crystal & system & theory & atomic volume [Å³/atom] \\
\hline
Wadsley–Roth Nb12WO33 & +0.5% biaxial strain in the (100) plane & DFT-HSE06 & 13.8 \\